First-principles data

- hexagonal HfMnO3 in P6_3cm: r2SCAN+U formation energy from the elements -3.11 eV atom⁻¹
- YTi3N5 in Cmcm: PET-MAD, harmonic, on a structure that the potential relaxed and DFT didn't lowest zone-center optical phonon frequency (MLIP, imaginary shown as negative) 69 cm-1, highest zone-centre mode wavenumber from an ML force field neglecting LO/TO splitting 765 cm-1, phonon ω_min over cell-doubling q (ML potential, < 0 if imaginary) 27 cm-1, MLIP minimum phonon frequency ω_min (negative if imaginary, otherwise 0) 0 cm-1, highest phonon wavenumber calculated with a machine-learning force field 790 cm-1, MLIP-predicted mean phonon wavenumber 387 cm-1
- orthorhombic arsenic trifluoride (AsF3) in Ama2: r2SCAN+rVV10 magnetic moment per atom 0.00 μ_B/atom
- SrBr2 in Pnma: r2SCAN meta-GGA magnetic moment per atom 0.00 μ_B/atom
- SrNb2O5 in Cmmm: r2SCAN+rVV10 formation energy from the elements -3.06 eV atom⁻¹
- orthorhombic Al6Fe4CaSi2 in Immm, double counting: fixed, bands: pbesol, kelvin: 600: PBEsol+DMFT at 600 K with a fixed double counting, paramagnetic DMFT gap in the paramagnetic phase 0.0 eV, correlation-induced mass enhancement calculated with DMFT 2.46, electronic specific heat coefficient γ per formula unit from dynamical mean-field theory 114.8 mJ/(mol K²), largest long-lived local moment along one axis in paramagnetic DMFT 0.92 μ_B, largest single-axis instantaneous local moment from dynamical mean-field theory 1.88 μ_B
- monoclinic CuY3Te5 in Cm, (010)-oriented surface: r2SCAN meta-GGA surface energy per unit area 0.61 J/m2
- tetragonal Ti2Mn2Ba4O11 in P4_2/mmc: r2SCAN meta-GGA average volume per atom 13.3 Å^3/atom
- LiYZrON2 in Imm2: r2SCAN+rVV10 average volume per atom 12.6 Å^3/atom
- tetragonal Bi5SnMn2La in P4/mmm: r2SCAN+rVV10 formation energy from the elements -0.03 eV atom⁻¹
- orthorhombic CoFe3Li4As4 in Pban: r2SCAN meta-GGA formation energy from the elements -0.48 eV atom⁻¹
- monoclinic In2Ca2SrN4 in C2/m: HSE06 hybrid DFT computed E_g 1.22 eV